Simulation summary

crystal & system & theory & remark & energy of mixing from Sn2S3Se and Hf2S3Se as such sheets [meV/atom] \\
\hline
SnHf3S6Se2 & two-dimensional crystal & DFT-HSE06 & doubtful: it includes the strain energy of another functional's geometry & 38.53 \\